Computed values

Calculations on CeRu2P2 (space group I4/mmm) with LDA yield a formation energy per atom of -1.04 eV per atom.
With GW (G0W0 from r²SCAN), we obtain for monoclinic Cd2Pb3S2Te3 (space group Cm) a computed min. direct gap of 1.386 eV.
Calculations on LiCrO2 (space group C2/m) (+0.75% biaxial strain in the (001) plane) with PBEsol yield a longest center-to-vertex distance in the O coordination polyhedron of 2.130 Å and an ε_⊥ (normal to the (001) plane) of -0.424 %.
With r²SCAN, we obtain for tetragonal Al6CrHf (space group P4/mmm) (remark: doubtful) a bulk modulus B of 108 GPa.
Calculations on hexagonal GaMo3C2 (space group P63/mmc) with AM05 (remark: doubtful: it includes the strain energy of another functional's geometry) yield a formation energy per atom of -0.09 eV per atom.
Calculations on triclinic C18H10F3NO6S4 (space group P-1) with HSE06+D3(BJ) yield a computed energy band gap of 1.79 eV.
Calculations on Ba2PtO2F2 (space group I4/mmm) with PBEsol yield a computed energy band gap of 0.00 eV.
With r²SCAN, we obtain for tetragonal Ni5PdPtCo (space group P4/mmm) (+1% [110] uniaxial strain, lateral dimensions fixed) a DOS within ~0.2 eV of E_F of 0.986 states/eV per atom, a spin polarization near the Fermi level of -68.13 % and a largest atomic spin magnetic moment of 2.089 μB.
With SCAN0, we obtain for orthorhombic SnCd2K2Rb2Si (space group Amm2) a computed energy band gap of 1.13 eV.
With HSE06, we obtain for KRbMnF5 (space group Pmmm) an average volume per atom of 18.7 Å³ per atom.
Calculations on orthorhombic Re4V3Si (space group Pmmm) with r²SCAN yield an average volume per atom of 13.6 Å³ per atom.
With HSEsol, we obtain for orthorhombic ordered Hg0.75Zn0.25S (space group Amm2) (Imm2 configuration) a computed energy band gap of 0.77 eV.
With rMS-RPBEl, we obtain for trigonal MoNb3Hf2C4 (space group P3m1) (using the Ti2Nb3MoC4 cell parameters) a DOS within ~0.2 eV of E_F of 0.640 states/eV per atom.
With HSE06@PBE, we obtain for monoclinic TaBiPb2O6 (space group C2/m) (-3% (100) biaxial strain) a computed energy band gap of 2.76 eV.
Calculations on CsNaZn3O4 (space group Cm) with MACE-MPA-0 (machine-learned potential) yield a G_VRH of 32.25 GPa, a polycrystalline Young's modulus (Hill) of 83.77 GPa, a Poisson's ratio from the Hill-averaged bulk and shear moduli of 0.299, a polycrystalline P-wave velocity of 4.688 km s⁻¹, a speed of sound (shear waves, polycrystal) of 2.510 km s⁻¹ and a Θ_D (elastic) of 338.4 K.
With LDA, we obtain for ScOs2 (space group Fd-3m) an average volume per atom of 16.1 Å³ per atom.
Calculations on tetragonal Sc2Sb4O8BrCl (space group I4/mmm) with r²SCAN yield a computed energy band gap of 1.29 eV.
With PBEsol, we obtain for orthorhombic AlGaInN3 (space group I212121) (remark: doubtful: a label or description may not fit the structure that was computed) a formation energy per atom of -0.68 eV per atom.
Calculations on cubic AuNi4Hf (space group F-43m) with SevenNet-l3i5 (machine-learned potential) yield a bulk modulus B of 215 GPa.
With PET-OMat-S (machine-learned potential), we obtain for tetragonal RhRuSc4 (space group I422) (4 GPa) a G_VRH of 24.77 GPa, a polycrystalline Young's modulus (Hill) of 68.87 GPa, a C11 of 145.6 GPa, a C12 of 99.23 GPa, a C13 of 66.06 GPa and a C33 of 185.5 GPa.
With SCAN, we obtain for Cs2PbCl2At2 (space group I4/mmm) a hole eff. mass (directional harmonic avg.) of 0.815 m0.
Calculations on NaS8 (space group Cm) (at 1.5 GPa) with HSE06 yield a DOS within ~0.2 eV of E_F of 0.155 states/eV per atom.
Calculations on hexagonal Fe5Mo (space group P-62m) with r²SCAN (remark: doubtful) yield a computed energy band gap of 0.00 eV.
Calculations on ZrGeO4 (space group P4/nbm) (+2% biaxial strain in the (001) plane, other dimensions held) with HSE06 yield a nearest-neighbor distance averaged over all atoms of 1.864 Å, a shortest Zr–X distance (X in the first shell) of 2.236 Å and a longest center-to-vertex distance in the Zr coordination polyhedron of 2.236 Å.